DFT results

Sc3CSb (space group Pm-3m) by DFT-r2SCAN -> unscreened plasma frequency 4.12 eV, root mean square (RMS) electron velocity on the Fermi surface 4.53 ×10⁵ m/s, ρ0λ product 13.5 ×10⁻¹⁶ Ω m²
LaIrAs2 (space group #63) by DFT-r2SCAN -> mean imaginary dielectric constant ε₂ due to interband transitions at wavelengths of 800 to 2500 nm 23
CaAgGa2Al (space group #119) by DFT-r2SCAN -> mean imaginary dielectric constant ε₂ due to interband transitions at wavelengths of 800 to 2500 nm 18
MgIn (space group #8) by DFT-r2SCAN -> minimum Mg–In interatomic distance 3.03 Å